Calculated properties

1. galena (PbS) (Fm3̄m): PW91 calculated bandgap energy 0.3 eV [measured: band gap = 0.42 eV (NaCl type)]
2. NbMo3Se8 (Pmm2): r2SCAN density of electronic states g(E) within roughly 0.4 eV on either side of the Fermi level 0.300 states/eV per atom
3. cubic GaAs, (110) facet, 14.1 Å film: HSE06@PBE calculated minimum direct band gap 1.544 eV [measured: bulk GaAs (sphalerite, F-43m): band gap = 1.42 eV (298 K)]
4. Cs2SnBr2I4 (I4/mmm): SevenNet-l3i5+D3(BJ) (machine-learned potential) heat of formation -1.3 eV per atom
5. chalcopyrite CdGeAs₂ (I4̄2d), (110) facet, 8.6 Å film: PW91 IP 4.9 eV
6. theta-Al₂O₃, (100) facet, 22.9 Å film: PBEsol calculated bandgap energy 4.3 eV [measured: bulk Al2O3 (θ, C2/m): band gap = 7.4 eV]
7. Te₃Se (Im3̄m): PBEsol volume per atom 29 Å³ per atom
8. LiAgNb₂Te₆ (C2/m): PBEsol density 7.201 g cm⁻³, average nearest-neighbour interatomic distance 2.780 angstrom, a 15.29 angstrom, unit-cell edge length b 3.636 angstrom, lattice parameter c 8.847 angstrom, lattice angle β of the conventional cell 90.78 °
9. cubic SrTiO₃, Bi substituting for Sr, 1 in 8: r2SCAN ΔE_sub 6.3 eV
10. PdSe₂ (Pa3̄), (100) facet, 6.2 Å film: LDA (remark: doubtful: it includes the strain energy of another functional's geometry) E_surf 0.5 J/m^2
11. monoclinic ZrO₂ (P2₁/c), (001) facet, 7.8 Å film: HSE06@PBE electron affinity 2.6 eV [measured: ZrO2 (phase not stated): electron affinity = 2.4 eV]
12. chalcopyrite ZnSnP₂, (110) facet, 7.9 Å film: HSE06@PBE electron affinity 4.3 eV [measured: ZnSnP2 (chalcopyrite, I-42d): electron affinity = 4.25 eV]
13. Cu₂AlGaO₄ (P3̄m1), (112̄0) facet, 4.4 Å film: PBE E_surf 1.1 J/m^2
14. HfSnS₄ (P3m1), neutral S vacancy defect (site 3 of 4), 24-atom cell, from the pure elements: LDA (remark: doubtful: it includes the strain energy of another functional's geometry) energy of formation 4.4 eV
15. diamond cubic Si (Fd3̄m), (111) facet, 9.5 Å film, hydrogen-capped: PBE nucleus-to-nucleus film thickness excluding hydrogen atoms 7.047 angstrom, smallest separation between two non-hydrogen atoms 2.361 angstrom
16. YLuCl₆ (P6̄), neutral interstitial O, 24-atom cell, from the pure elements: PBE (remark: doubtful: it includes the strain energy of another functional's geometry) energy of formation 0.4 eV
17. In2GaAs3 (F222): PET-MAD-S 1.6 (machine-learned potential) volume per atom 27 Å³ per atom
18. delta-MoN (P6₃mc), neutral Mo vacancy defect (site 1 of 2), 32-atom cell: r2SCAN density of electronic states g(E) within roughly 0.4 eV on either side of the Fermi level 0.411 states/eV per atom
19. InGa2AlP4 (C2): SevenNet-l3i5 (machine-learned potential) ΔE_mix vs. I4̄2m In₃AlP₄ and I4̄2m Ga₃AlP₄ 4.675 meV per atom
20. AlSe, freestanding sheet: LDA electron affinity 4.1 eV
21. Zr₃CN (R3̄), Hf substituting for Zr, 1 in 18: PBE (remark: doubtful: it includes the strain energy of another functional's geometry) ΔE_sub 0.0 eV
22. MgCd2Cl6 (P-31m), sheet, 3 layers: PBEsol+D3(BJ) electron affinity 4.1 eV
23. AuCuSn₈ (C222), (010) facet, 11.8 Å film: PBE+rVV10L calculated bandgap energy 0.0 eV
24. K₂NaSb (P6₃mc): MS2 calculated bandgap energy 0.7 eV